Compound	Symmetry	System	Functional	Remark	Result
GaInO4Zn	P2/m, No. 10	Ag-on-Ga substitution, row-ordered Ga/Zn, charge state -2	DFT (r2SCAN)	such values missed their lab check	O 1s XPS binding energy shift from the pristine host (initial-state approximation, one atom 2.2 Å away from the defect center) -1.09 eV; mean initial-state O 1s binding energy shift of 3 atoms at 2.3 Å from the defect centre, relative to the pristine crystal -1.39 eV; O 1s XPS binding energy shift from the pristine host (initial-state approximation, one atom 2.6 Å away from the defect center) -1.23 eV; O 1s XPS binding energy shift from the pristine host (initial-state approximation, one atom 4.1 Å away from the defect center) -1.03 eV
Zr(NEtMe)4 adsorbed on Si(100)-(2×1), with one F on each dimer atom	-	non-dissociative adsorption, θ = 0.42 nm⁻²	HSE06-D3//r2SCAN+rVV10	not checked against measurements; partly dissociated, with a bond stretched by over 18%; at best metastable, as a reacted form is lower in r2SCAN+rVV10	energy of adsorption, negative when adsorption is favorable -1.53 eV